Calculated properties

With r2SCAN+rVV10, we obtain for the ligand transfer O* + SOCl2 → O-SOCl* + Cl*, which hands Cl to a top Zr atom (originally bonded to 6 O) on uncovered monoclinic ZrO₂ (1̄11) (simulation cell with a 1.33 nm² cross-section parallel to the surface) (remark: not checked against measurements; the ligand ends on another atom) an activation energy Ea, referenced to the adsorbed state of 0.06 eV, a transition-state energy relative to the separated reactants of -1.17 eV, a reverse barrier of 2.07 eV and an effective activation energy Ea,eff (largest uphill climb from any state to a later one) of 0.06 eV.
Calculations on the reaction Si2H6(g) → SiH3* + SiH3* (dissociative adsorption) at two neighbouring rebonded atoms at a step's foot (bare Ge and bare Ge) on otherwise H-terminated Si(001)-(2×1) with rebonded SB steps (cell cross-section 4.73 nm² parallel to the surface) with r2SCAN+rVV10 (remark: this method missed its lab check on barriers) yield an Ea (relative to the adsorbed state) of 0.29 eV, a transition-state energy relative to the separated reactants of -0.15 eV, a reverse barrier of 2.20 eV and a maximum uphill energy along the reaction pathway, from any state to any later one of 0.29 eV.
Calculations on the reaction H2 → H* + H* (dissociative adsorption) on W(110) surface, no adsorbates or surface termination groups (cell cross-section 1.13 nm² parallel to the surface) with RPBE//r2SCAN+rVV10 (remark: r2SCAN+rVV10 missed its lab check on barriers) yield an Ea (relative to the adsorbed state) of 0.05 eV, a transition-state energy relative to the separated reactants of -0.17 eV and a reverse barrier of 1.05 eV.
Calculations on the etch step (*O)2Si(OH)2 + H2O(g) → (*O)Si(OH)3 + *OH (H2O breaking the Si-O back bond) on hydroxylated α-quartz SiO₂(0001) with 9.7 geminal silanols per nm² (simulation cell with a 1.44 nm² cross-section parallel to the surface) with ωB97M-V//r2SCAN+rVV10 with a CCSD(T) cluster correction (remark: r2SCAN+rVV10 missed its lab check on barriers) yield an activation energy Ea, referenced to the adsorbed state of 2.01 eV, a transition-state energy relative to the separated reactants of 1.57 eV and a reverse barrier of 1.25 eV.
Calculations on the etch step H2O2(g) → H2O (near the surface, with no covalent bond to it) + O (on the site's own Si and its neighbour Ge), with the surface's Si-Ge (the named bond) parted (the first reaction of H2O2 near the Si-Ge dimer bond of (*Ge)2(*GeH)SiH; Ge in place of three of the site's Si neighbours) on Si(100)-(2×1) surface with every surface dimer terminated by one H per atom (simulation cell with a 1.18 nm² cross-section parallel to the surface) with rev-vdW-DF2//r2SCAN+rVV10 (remark: r2SCAN+rVV10 missed its lab check on barriers; another bond may react more easily) yield an activation energy Ea, referenced to the adsorbed state of 0.51 eV, a transition-state energy relative to the separated reactants of 0.30 eV, a reverse barrier of 4.76 eV and an effective activation energy Ea,eff (largest uphill climb from any state to a later one) of 0.51 eV.
With r2SCAN+rVV10, we obtain for the etch step *Hf + *OH + HF(g) + NH3(g) → *Hf-F + H2O(g) + NH3(g) (HF turning OH into H2O, with NH3 as the proton's relay) on aminated (001) surface of monoclinic HfO₂, with 3.8 bridging NH₂ and 3.8 bridging OH per nm² (simulation cell with a 1.06 nm² cross-section parallel to the surface) (remark: not checked against measurements; the barrier may be largely the molecule's release from another site; the surface is metastable, as it has a lower form) an activation energy Ea, referenced to the adsorbed state of 0.51 eV and a transition-state energy relative to the separated reactants of -1.33 eV.
Calculations on the reaction C6H6N* + H2O → aniline + OH* at a full inhibitor layer of aniline (bound by aniline + OH* → C6H6N* + H2O; 2.7 per nm²) on a-TiO₂ (4.1 OH/nm²) (cell footprint 1.46 nm²) with r2SCAN+rVV10 (remark: this method missed its lab check on layers' densities and losses; a lower path may exist; one patch of a glass that a learned potential made) yield an activation energy Ea referenced to the adsorbed state of 0.54 eV and a transition-state energy relative to the separated reactants of -0.20 eV.
With PBE0-D3(BJ) on r2SCAN+rVV10 geometries, we obtain for the reaction Si-Si + HF → Si-F + H-Si of one molecule with one Si-Si bond in hydrogenated a-Si containing 10 atomic percent hydrogen (represented by H₁₂Si₁₀₈) (attack on Si with 4 Si neighbours at one 2.49 Å bond chosen for a low-lying transition state, the departing Si having 4 Si neighbours at 82°, 111° and 132° to the bond) (remark: barely checked against measurements; a learned potential made the glass; other bonds change too; probably about 0.2 eV too low, to judge by coupled cluster on molecules; the highest of 2 saddles) a barrier height from the molecule's lowest-energy configuration adjacent to the bond of 0.91 eV.